Compound & Space group & Case & Method & Remark & Result \\
\hline
ScHf2Ir9 & P4/mmm & neutral missing Ir atom (site 1 of 4), vs. pure elements, 24 atoms/cell & r²SCAN & - & formation energy 2.66 eV \\
BeZn4Te5 & Cm & - & LC-ωPBE & - & threshold energy for strong absorption (10 per micrometer) 7.528 eV; spectral reflectance at 589 nm 12.90 %; refractive index at 589 nm 2.121; extinction coefficient k at 589 nm 0.000; refractive index at 193 nm 2.600; extinction coefficient k at 193 nm 0.000 \\
CaNiGa2(001) surface & Cmcm & 10.3 Å thin film & HSE06 & doubtful: it includes the strain energy of another functional's geometry & surface energy per unit area 1.24 J/m² \\
Co3Ni2Si5(110) surface & P4/mmm & 7.9 Å thin film & HSE06 & doubtful: it includes the strain energy of another functional's geometry & surface energy per unit area 0.78 J/m² \\